Simulation summary

* cubic K2SiF6, (1 1 0) surface, 11.4 Å film: DFT-LDA electron affinity 1.74 eV
* orthorhombic GaAl2P2As (No. 44), (0 1 0) surface, 11.7 Å film: HSE06@PBE electron affinity 4.06 eV
* tetragonal ordered Ga0.5Al0.5P (No. 115), (1 0 0) surface, 17.5 Å film: GGA-PBEsol electron affinity 4.36 eV
* ZrPt3SeS7, 2D sheet: r²SCAN (remark: doubtful) electron affinity 5.26 eV
* B1 LiF, (1 1 0) surface, 21.3 Å film: GGA-PBEsol electron affinity 0.95 eV [experiment: LiF (Fm-3m): electron affinity 1 eV (nanostructure, 15 nm nanocrystalline film on Si(001), not epitaxial, (e)]
* tetragonal ZrO2 (No. 137), (1 0 0) surface, 5.3 Å film: GGA-PBEsol electron affinity 2.11 eV [experiment: ZrO2 (phase not stated): electron affinity 2.07 eV]
* orthorhombic Ga2AlP3 (No. 44), (1 0 0) surface, 7.7 Å film: GGA-PBEsol electron affinity 4.32 eV
* tetragonal AlTaO4 (No. 109), (1 1 0) surface, 9.2 Å film: r²SCAN electron affinity 4.75 eV
* trigonal GaAl2As2Sb (No. 156), (11-20) surface, 6.2 Å film: HSE electron affinity 4.79 eV
* orthorhombic MgHf2O5 (No. 63), (0 0 1) surface, 10.5 Å film: GGA-PBE electron affinity 1.87 eV
* 2H-WSSe (P63mc), sheet, 2 layers: HSE06@PBE (remark: doubtful) electron affinity 2.98 eV
* rock-salt ZnO (Fm-3m), (001) surface, 13.0 Å film: r²SCAN electron affinity 4.16 eV [experiment: ZnO (P63mc): electron affinity 4.35 eV (approximate)]
* B3 MgO, (1 1 0) surface, 16.3 Å film: HSE06+D3(BJ) electron affinity 2.17 eV [experiment: MgO (Fm-3m): electron affinity 1 eV]
* Hf3Se5S, tellurium-on-sulfur substitution in a sheet, 1 in 4: optB88-vdW electron affinity 5.12 eV
* rhombohedral BAlAsSb (No. 160), (11-20) surface, 7.8 Å film: GGA-PBEsol electron affinity 4.42 eV
* orthorhombic MoSSe (No. 62), 2D sheet, 1 layer: r2SCAN+D3(BJ) electron affinity 4.12 eV